AsGa$_4$P$_3$ (No. 38)
functional: r2SCAN+rVV10
bulk elastic modulus: 86 GPa

CoLi$_2$O$_8$W$_2$ (No. 2)
functional: r2SCAN+U
bulk elastic modulus: 121 GPa

GaSnY$_2$ (No. 11)
functional: r2SCAN+rVV10
bulk elastic modulus: 74 GPa

As$_4$Pd$_7$Y$_3$ (No. 12)
functional: DFT-r2SCAN
bulk elastic modulus: 132 GPa

Rh$_4$Ru$_5$ (No. 139)
functional: DFT-r2SCAN
bulk elastic modulus: 310 GPa

CrMo$_{15}$O$_{48}$Y$_{16}$ (No. 2)
functional: r2SCAN+U
bulk elastic modulus: 187 GPa

InS$_4$Zr$_2$ (No. 10)
functional: r2SCAN+rVV10
bulk elastic modulus: 38 GPa

Ca$_2$Pd$_3$Pr (No. 65)
functional: r2SCAN+rVV10
bulk elastic modulus: 67 GPa

Ag2HgSnTe3S (Cm)
functional: DFT-r2SCAN
bulk elastic modulus: 41 GPa

Ca2GaSnN (P21/m)
functional: DFT-r2SCAN
bulk elastic modulus: 53 GPa

Cd2SeS (P3m1)
functional: r2SCAN+D4
bulk elastic modulus: 57 GPa

BaMgO$_2$ (No. 63)
functional: DFT-r2SCAN
bulk elastic modulus: 94 GPa